Simulation summary

* In₄BaGe₂ [P4₂/mnm]: DFT (PBEsol) density of states within about 0.4 eV of the Fermi level 0.469 states/eV per atom
* VCrRbCl₆ [P312], (112̄0) facet, 9.3 Å film: DFT (PBEsol) net moment 0.67 μB per atom